First-principles data

* bare m-HfO$_{2}$($\bar{1}$11) surface, S atom (in CH3S; bonded to C, and to 2 Hf of the surface; accepting an H bond from O) of reacted MeSH (split into CH3S (on Hf) and H (on O)), coverage = 0.76/nm2: r2SCAN on r2SCAN+rVV10 geometries (remark: other products may be lower) ground-state Bader charge of S -0.61 e, final-state Bader charge of S, including the core-hole charge -0.34 e, Bader electrons gained by the adsorbate upon core-hole creation (overestimates the charge transfer) 0.32
* RhSi (Pnma, No. 62), S at an interstitial site, preferred site, S with 1 Si and 3 Rh as neighbors, host Si displaced from regular lattice positions: r²SCAN Bader charge on S -0.78 e, volume of the S atom's Bader basin 14.5 Å^3
* clean (100) surface of germanium with p(2×2) ordering of buckled dimers, S atom (bonded to 2 C) of intact adsorbed thiophene, coverage = 0.78/nm2: r2SCAN on r2SCAN+rVV10 geometries ground-state Bader charge of S 0.01 e
* 4H-SiC, defect pair of a substitutional S impurity at the C site and a substitutional vanadium impurity at the Si site, 4H polytype, charge +3, on the C site with 4 Si at 1.89 Å and the Si site with 4 C at 1.88 to 1.89 Å, atom: S with 3 Si at 2.20 Å and 1 V at 2.47 Å, part of the defect: r²SCAN ground-state Bader charge of S -1.44 e